First-principles data

a free-standing (100) film of 7 cation layers cut from tetragonal (P42/nmc) Hf0.5Zr0.5O2, indexed on a 3.6 × 3.6 × 5.2 Å cell, Hf and Zr in alternate planes, bare
functional: r²SCAN+rVV10
remark: the same calculation in HSE06 missed its lab check; it may have no barrier to the lower form; only metastable; the k-mesh can miss a band edge
mean bulk-based ionization potential (IP) of the top and bottom surfaces: 7.12 eV